First-principles data

| compound | symmetry | system | theory | remark | result |
|---|---|---|---|---|---|
| Al₆Ga₂P₇N | Cm, monoclinic | - | GGA-PBE | - | calculated Eg (direct) 0.598 eV |
| TiGeSi2O8 | Immm | +1% biaxial strain in the (100) plane | r²SCAN | - | cell length a 5.560 angstrom; lattice parameter b 6.182 angstrom; c lattice constant 6.260 angstrom; crystallographic density Dx 4.702 g cm⁻³; mean nearest-neighbour distance 1.818 angstrom; min. O–1NN distance 1.789 angstrom |
| NbMoS₄ | P6̄m2, hexagonal | -0.5% uniaxial strain along [1-100] | LDA | - | volume 17.5 Å³/atom |
| La2MnAlO6 | P4/mmm | at 5 GPa | GGA-PBE | doubtful | mean density of states in a window of roughly ±0.2 eV centred on EF 0.180 states/eV per atom; spin polarization P close to the Fermi level -40.25 %; maximum site-projected spin moment 3.123 μB |
| rock-salt MgS | - | +2.25% biaxial strain in the (111) plane | PBE+D3(BJ) | - | directional harmonic mean hole mass ⟨1/mh*⟩⁻¹ 0.491 m₀; strain energy Es 9.004 meV atom⁻¹; mean in-plane normal stress in the tension-positive convention 3.660 GPa |
| Ru₃Pt | Pm3̄m, cubic | - | GGA-PBEsol | - | single-crystal elastic constant C44 254.7 GPa; isotropic Poisson ratio (VRH) 0.241; vL (polycrystal) 6.392 km/s; transverse acoustic velocity vT in polycrystalline form 3.733 km/s; elastic-constant Debye temperature TD 515.1 K |
| SrPbZr2O6 | P4/mmm | on the lattice of SrPbTi2O6 | r²SCAN | doubtful | effective mass of electrons 0.84 m₀ |
| La2CoCuSb4 | P-4m2 | -1.5% biaxial strain in the (001) plane | MACE-MPA-0 (machine-learned potential) | - | volume 24.6 Å³/atom |